Computed values

r²SCAN+D4 predicts that Ta52AlSe27 (I4, no. 79) has a crystallographic density Dx of 9.79 g/cc, a decomposition energy (negative if stable) of 73 meV per atom and a Fermi-level density of states of 0.62 per eV per atom.
r²SCAN+rVV10 predicts that Mo3NbO8 (P1, no. 1) has a maximum local magnetic moment of 0.30 μB, a saturation magnetic polarisation Js of 0.00 T, a magnitude of the spin polarisation P at the Fermi energy of 0.00 % and an energy change from FM to the most stable non-FM ordering of -9 meV per magnetic atom.